Computed values

Task: estimate the DFT-r2SCAN result for monoclinic CdSbO$_2$Cl [No. 11].
Answer: cell volume per atom 18 Å3/atom

Task: estimate the DFT-r2SCAN result for monoclinic Cs$_2$SrSn$_2$Se$_4$ [No. 12].
Answer: cell volume per atom 36 Å3/atom

Task: estimate the DFT-r2SCAN result for rhombohedral ordered Ba$_{0.8}$Ca$_{0.2}$Te [No. 166].
Answer: cell volume per atom 42 Å3/atom

Q: What does MACE-MPA-0 (machine-learned potential) give for Ag2In [Pnma]?
A: The cell volume per atom is 20 Å3/atom.

Task: estimate the SevenNet-0 (machine-learned potential) result for orthorhombic CsK$_2$Li$_3$Se$_3$O$_{12}$ [No. 44].
Answer: cell volume per atom 20 Å3/atom

Task: estimate the DFT-PBEsol result for tetragonal Zr$_4$PdAu [No. 123].
Answer: cell volume per atom 20 Å3/atom

Q: What does DFT-PBEsol give for cubic ordered Mg$_{0.25}$Cd$_{0.75}$TaCu$_4$ [No. 215]?
A: The cell volume per atom is 13 Å3/atom.

Q: What does DFT-PBEsol give for NiPdSn8 [C222]?
A: The cell volume per atom is 23 Å3/atom.